Calculated properties

ZrFe5B2 (Immm), spins ferromagnetic by PBEsol => heat of formation -0.38 eV per atom
Ti2LaB2 (#139) by PET-OMat-S (machine-learned potential) => heat of formation -0.11 eV per atom
TaO2 (I41/amd) by PBEsol => heat of formation -2.65 eV per atom
NiCoCr6Mo2Nb2 (#10) by LDA (remark: doubtful: it includes the strain energy of another functional's geometry) => heat of formation -0.01 eV per atom